DFT results

Formula & Theory & Remark & Oxygen surface coverage [ML] \\
\hline
oxygen on Pt(111), after 1 L of O2 at 350 K & kinetic Monte Carlo on r2SCAN (VASP) & - & 0.01 \\
chemisorbed O on 1 ML Pt/Ir(111) after dosing 1000 L of O$_2$ at 450 K & kinetic Monte Carlo on PET-MAD (a learned potential) & - & 0.43 \\
oxygen on Os(0001), after 1000 L of O2 at 250 K & kinetic Monte Carlo on the mean of r2SCAN and BEEF-vdW & - & 0.69 \\
chemisorbed O on 1 ML Rh/Ru(0001) after dosing 250 L of O$_2$ at 200 K & kinetic Monte Carlo on r2SCAN (VASP) & - & 0.37 \\
atomic oxygen on the Ru(0001) surface following a 3 L O$_2$ exposure at 300 K & kinetic Monte Carlo on the mean of r2SCAN and BEEF-vdW & - & 0.34 \\
chemisorbed O on 1 ML Pd/Pt(111) after dosing 300 L of O$_2$ at 600 K & kinetic Monte Carlo on r2SCAN (VASP) & - & 0.23 \\
atomic oxygen on the Zr(0001) surface following a 30 L O$_2$ exposure at 400 K & kinetic Monte Carlo on the mean of r2SCAN and BEEF-vdW & a bulk oxide is more stable & 0.83 \\
chemisorbed O on 1 ML Pd/Au(111) after dosing 100 L of O$_2$ at 300 K & kinetic Monte Carlo on r2SCAN (VASP) & - & 0.19 \\
atomic oxygen on the Ni(111) surface following a 3 L O$_2$ exposure at 350 K & kinetic Monte Carlo on BEEF-vdW (VASP) & - & 0.17 \\
atomic oxygen on the Nb(110) surface following a 300 L O$_2$ exposure at 600 K & kinetic Monte Carlo on PET-MAD (a learned potential) & - & 0.96 \\
atomic oxygen on the Pd(111) surface following a 10 L O$_2$ exposure at 450 K & kinetic Monte Carlo on BEEF-vdW (VASP) & - & 0.00 \\
oxygen on Ti(0001), after 1000 L of O2 at 250 K & kinetic Monte Carlo on the mean of r2SCAN and BEEF-vdW & a bulk oxide is more stable & 1 \\
chemisorbed O on 1 ML Pt/Ru(0001) after dosing 30 L of O$_2$ at 400 K & kinetic Monte Carlo on PET-MAD (a learned potential) & - & 0.41 \\
atomic oxygen on the Rh(111) surface following a 10 L O$_2$ exposure at 450 K & kinetic Monte Carlo on the mean of r2SCAN and BEEF-vdW & - & 0.39 \\
atomic oxygen on the Mo(110) surface following a 3 L O$_2$ exposure at 350 K & kinetic Monte Carlo on r2SCAN (VASP) & - & 0.09 \\
oxygen on Re(0001), after 8 L of O2 at 400 K & kinetic Monte Carlo on BEEF-vdW (VASP) & - & 0.60 \\
chemisorbed O on 1 ML Mo/W(110) after dosing 10 L of O$_2$ at 300 K & kinetic Monte Carlo on the mean of r2SCAN and BEEF-vdW & - & 0.64 \\
chemisorbed O on 1 ML Rh/Pt(111) after dosing 30 L of O$_2$ at 400 K & kinetic Monte Carlo on PET-MAD (a learned potential) & - & 0.76 \\
chemisorbed O on 1 ML Pd/Ru(0001) after dosing 30 L of O$_2$ at 200 K & kinetic Monte Carlo on BEEF-vdW (VASP) & - & 0.00 \\
chemisorbed O on 1 ML Ru/Re(0001) after dosing 1.5 L of O$_2$ at 200 K & kinetic Monte Carlo on the mean of r2SCAN and BEEF-vdW & a saddle wasn't confirmed & 0.37 \\
oxygen on Co(0001), after 10 L of O2 at 300 K & kinetic Monte Carlo on r2SCAN (VASP) & - & 0.24 \\
chemisorbed O on 1 ML Rh/Ir(111) after dosing 30 L of O$_2$ at 200 K & kinetic Monte Carlo on the mean of r2SCAN and BEEF-vdW & - & 0.48 \\